monoclinic HfO2 (P21/c), Nb on Hf's site next to a vacancy of O, on the O site with 3 Hf neighbours at a mean 2.08 Å, net spin 1 μB at charge -2 and 2 μB at charge -3, in a metastable form at charge -2
functional: HSE06
remark: a lower electronic state was found; the spin is unsure; such values missed their lab check
relaxation energy (charge -2, from the geometry of charge -3): 0.76 eV
Huang Rhys factor (charge -2, from the geometry of charge -3): 26
effective phonon energy (charge -2, along the -2/-3 configuration coordinate): 21 meV
relaxation energy (charge -3, from the geometry of charge -2): 0.90 eV
Huang Rhys factor (charge -3, from the geometry of charge -2): 29
effective phonon energy (charge -3, along the -2/-3 configuration coordinate): 24 meV